Calculated properties

Crystal	Space group	Theory	Remark	Electron effective mass [m_0]
monoclinic SnSrLi2TeSe3	Cm	GGA-PBEsol	-	0.41
Rb2SCl4I2	I4/mmm	TASK	doubtful	0.20
rhombohedral RePbF6	R-3	HSE	-	1.80
trigonal Zn3Hg2MgSe6	P3m1	r²SCAN	-	0.08
rhombohedral TlBiSe3	R3m	r2SCAN+rVV10	-	0.23
tetragonal ZnAg2Cl4	I-42m	GFN1-xTB (tight binding)	-	0.85
monoclinic TiZrHfSeS5	Cm	r2SCAN+D3(BJ)	doubtful	0.80
tetragonal Pb2F2ClBr	P4mm	AM05	-	0.42
monoclinic Pb4SeS2Te	C2/m	r²SCAN	doubtful	0.16
monoclinic ZnHgCdTe3	Cm	r²SCAN	-	0.06
hexagonal Li2Ba2SbBi	P-6m2	r2SCAN+D4	-	0.37
monoclinic Sn3InC3N	Pm	GGA-PBEsol	-	0.07